Crystal; Space group; Case; Functional; Remark; Result
Si(100)-(2×1), with one Cl on each dimer atom; -; "surface Si atom (bonded to Cl and 2 Si, and to Cl of the adsorbate; 2.0 Å below the adsorbate-free surface's top heavy atom) beside reacted Cl2 (split into 2 × Cl (on Si)), coverage 0.85 per nm²"; r²SCAN on r²SCAN+rVV10 geometries; other products may be lower; "Bader charge of Si (ground state) 1.23 e; Bader charge of Si (with the core hole, counting its charge) 0.33 e"
amorphous SiO2 with 4.1 Si-CH3 per nm²; -; "surface Si atom (bonded to 3 O, and to F of the adsorbate; 1.6 Å below the adsorbate-free surface's top heavy atom) beside reacted NF3 (split into CH3F2N (with CH3 from the slab, with no bond to the surface) and F (on Si)), coverage 0.69 per nm²"; r²SCAN on r²SCAN+rVV10 geometries; "one small patch, and a learned potential made the glass; other products may be lower"; "Bader charge of Si (ground state) 3.22 e; Bader charge of Si (with the core hole, counting its charge) 3.49 e"
4H-SiC; P63mc; As on Si's site next to interstitial O, 4H polytype, charge -1, on the Si site with 4 C at 1.88 to 1.89 Å; DFT-r2SCAN; -; "Bader charge of Si (one atom 3.0 Å from the defect's centre) 2.79 e; Bader charge of C (one atom 3.1 Å from the defect's centre) -2.28 e; Bader charge of C (one atom 3.3 Å from the defect's centre) -2.71 e; Bader charge of C (one atom 3.4 Å from the defect's centre) -2.70 e; Bader charge of Si (one atom 3.7 Å from the defect's centre) 2.72 e; Bader charge of C (one atom 3.8 Å from the defect's centre) -2.71 e"
β-Si3N4; P63/m; vacancy of N, charge -3, on the N site with 3 Si at 1.73 to 1.74 Å, atom: Si with 3 N at 1.84 to 1.87 Å and 1 Si at 2.44 Å, 1.5 Å from the defect; DFT-r2SCAN; the vacancy's electrons may be shared out unevenly; "Bader charge of Si (ground state) 1.69 e; change in the Bader charge of Si (from the perfect crystal) -1.39 e"
clean Si-Co-Si trilayer-terminated CoSi2(111); -; "surface Si atom (bonded to 3 Co and 2 Si, and to Al of the adsorbate; level with the adsorbate-free surface's top heavy atom; one of 3 alike) beside reacted AlEt3 (split into C2H5Al (on Co and Si) and 2 × C2H5 (on Si)), coverage 0.91 per nm²"; r²SCAN on r²SCAN+rVV10 geometries; other products may be lower; "Bader charge of Si (ground state) 0.12 e; Bader charge of Si (with the core hole, counting its charge) -0.70 e"
clean NiSi(010) (Pnma setting, b the shortest axis); -; "surface Si atom (bonded to 4 Ni and Si, and to Si of the adsorbate; 0.1 Å above the adsorbate-free surface's top heavy atom) beside intact adsorbed SiH3Cl, coverage 0.89 per nm²"; r²SCAN on r²SCAN+rVV10 geometries; "the thin slab distorts; the surface is metastable, as it has a lower form; partly dissociated, with a bond stretched by over 18%; at best metastable, as a reacted form is lower"; "Bader charge of Si (ground state) 0.35 e; Bader charge of Si (with the core hole, counting its charge) -0.74 e"
clean Mo(110); -; "Si atom (in C6H16NSi; bonded to 2 H and N, and to 3 Mo of the surface) of reacted SiH3(NiPr2) (split into C6H16NSi (on Mo) and H (on Mo)), coverage 0.89 per nm²"; r²SCAN on r²SCAN+rVV10 geometries; other products may be lower; "Bader charge of Si (ground state) 1.44 e; Bader charge of Si (with the core hole, counting its charge) 0.63 e; adsorbate's gain of Bader electrons with the core hole (which overstates the charge transfer) 1.12"
Ru(0001)/a-SiO2/Ru(0001) stack with 1.1 extra O atoms per nm²; -; "Si atom (bonded to 3 O at 1.60 to 1.62 Å and 1 F at 1.61 Å; bonded to the added F; 2.9 Å into the amorphous SiO2 from the electrode's outer plane) at F on O's site (2.4 Å into the amorphous SiO2 from the electrode's outer plane) in a stack"; DFT-r2SCAN; one small model of the interface; "Bader charge of Si (ground state) 3.36 e; gain of electrons on the atom with a core hole (in the bands within about 1 eV of the Fermi level) 0.02"
molybdenum mononitride; Pnma; vacancy-assisted Si migration, on Mo's site, paired with a vacancy of Mo, axes b < c < a; DFT-r2SCAN; a structure wasn't relaxed in its final electronic state; "Bader charge of Si (at the transition state) 2.45 e; magnetic moment of Si (at the transition state) 0.0 μB; relaxation volume (at the transition state) -2.1 Å³; shortest Si-N distance (at the transition state) 1.78 Å"